* interstitial F at the asymmetric 52.2° grain boundary (3 -4 0)/(2 -11 10) (Σ75) in bcc Mo, site ranked 16 of 129 from the most stable by a learned potential, 0.67 solute atoms per nm²: r2SCAN meta-GGA (remark: not checked against measurements) binding energy relative to the solute's most stable bulk Mo site, negative when bound -2.65 eV